Computed values

Ag5Sn, (010) film, thickness ≈ 9 Å, indexed as {110} in the underlying cubic cell, In substituted for the outermost Ag by r2SCAN → WF 3.92 eV
RuPd7 (Fm-3m, cubic), molybdenum dopant on a ruthenium site (Mo(Ru)), 1 in every 4 substituted by HISS (remark: doubtful: the cells may be in different spin or electronic states, so their differences needn't come from the stated change) → electronic density of states near the Fermi level (within about 0.4 eV) 0.425 states/eV per atom
ordered Zr0.5Ti0.5I2 (Cm, monoclinic) by HSE12 → theoretical band gap 0.48 eV
SrAgIn2 (Cmcm, orthorhombic), neutral silver on the indium site (Ag(In)), 32-atom supercell, referenced to the pure elements by PBEsol → energy of formation 0.45 eV
ZrNbMn4 (P-3m1, trigonal) by LAK (remark: doubtful: the cells may be in different spin or electronic states, so their differences needn't come from the stated change) → electronic density of states near the Fermi level (within about 0.4 eV) 0.676 states/eV per atom
TaPt2Ni (Pmmn, orthorhombic), (100) surface plane, 11.0 Å slab by EAM (force field) → E_surf 2.05 J/m^2
beta-SnB4O7, aluminum dopant on a boron site (Al(B)) (site 1 of 2), 1 in every 16 substituted by r2SCAN → lattice parameter a 11.04 Å, unit cell dimension b 4.511 Å, length of lattice vector c 4.261 Å, average distance from the impurity site to the 4 nearest atoms 1.723 Å, volume change per atom 3.148 %
Y3Pd2 (R-3, rhombohedral) by optB88-vdW → electronic density of states near the Fermi level (within about 0.4 eV) 1.021 states/eV per atom
Mn2Ag2AlS6 (C2/m, monoclinic) by PBEsol → cell volume per atom 19.3 Å^3/atom
Re6Fe6AlGa3 (Fmm2, orthorhombic) by PET-OMat-S (machine-learned potential) → VRH shear modulus G 63.23 GPa, Hill-averaged Young's modulus 171.2 GPa, Γ-point frequency of the computational cell's topmost phonon branch 381.3 1/cm, Poisson's ratio (Voigt–Reuss–Hill average) 0.354, polycrystalline longitudinal sound velocity 4.653 km s⁻¹, speed of sound (shear waves, polycrystal) 2.212 km s⁻¹
ZrIrSn (P-62c, hexagonal), gold dopant on an iridium site (Au(Ir)) (10-fold site), 1 in every 12 substituted by HSE06 (remark: doubtful: it includes the strain energy of another functional's geometry) → energy of substitution 0.65 eV
α-Sn (Fd-3m, cubic), substitutional magnesium (Mg(Sn)), 1 in every 32 substituted by optB88-vdW (remark: doubtful) → electronic density of states near the Fermi level (within about 0.4 eV) 0.298 states/eV per atom
Sr2Ga3 (Cmcm, orthorhombic), neutral vacancy on the strontium sublattice (V(Sr)) (7-fold site), supercell size: 50 atoms by PBEsol → electronic density of states near the Fermi level (within about 0.4 eV) 0.640 states/eV per atom
Hf4CuAg3Ge8 (I-42m, tetragonal) by PET-OMAD-S (machine-learned potential) → enthalpy of formation -0.39 eV/atom
Ti2TaNi2Al5 (P4/mbm, tetragonal), (100) surface plane, 8.6 Å slab by HSE12s → theoretical band gap 0.00 eV
Ir5Al6 (Immm, orthorhombic), (001) surface plane, 12.7 Å slab by PBEsol → electronic density of states near the Fermi level (within about 0.2 eV) 0.308 states/eV per atom
MoPt3 (I4/mmm, tetragonal), (100) surface plane, 7.7 Å slab by HSE06 → electronic density of states near the Fermi level (within about 0.2 eV) 0.373 states/eV per atom
Rh2Co5 (R-3m, rhombohedral), (11-20) surface plane, 3.8 Å slab by PBEsol → electronic density of states near the Fermi level (within about 0.2 eV) 1.584 states/eV per atom, spin polarization near the Fermi level -48.30 %, largest on-site spin moment 1.979 μ_B
ScAg8 (I4/mmm, tetragonal), neutral vacancy on the silver sublattice (V(Ag)) (next to 11 Ag and 1 Sc), supercell size: 27 atoms by r²SCAN+SOC → electronic density of states near the Fermi level (within about 0.4 eV) 0.462 states/eV per atom
CdHgS2 (P3m1), I substituting for S (next to 4 Cd), 1 in 16 by r2SCAN → energy of substitution 1.02 eV
Fe5Sn (P-3m1), (10-10) surface, 10.6 Å film by LDA → magnetic moment 1.99 μB per atom
Ag2ZnSiO4 (Pc), Hg substituting for Zn, 1 in 4 by r²SCANh → theoretical width of the largest electronic gap close to EF 1.571 eV, theoretical E_gap (HOMO-LUMO) 1.571 eV
V5RuGe2 (P-4m2, tetragonal), copper dopant on a ruthenium site (Cu(Ru)), 1 in every 4 substituted by PBEsol → energy of substitution 1.93 eV
NaOsOCl4 (C2/m, monoclinic), sheet, 1-layer-thick film by rev-vdW-DF2 (remark: doubtful) → magnetic moment 0.06 μB per atom